Simulation summary

* FeNi, (110)-oriented film, about 9 Å thick ({100} on the underlying cubic axes), with Ru for the outermost Fe: GGA-PBE (remark: doubtful) density of states within about 0.2 eV of the Fermi energy 1.113 states/eV per atom, degree of spin polarisation around EF -18.35 %
* B₂Mn (P6/mmm, No. 191): GGA-PBEsol lattice parameter a 2.987 Å, lattice constant c 2.886 Å; vs measured: a = 3.009, c = 3.037 Å (hexagonal)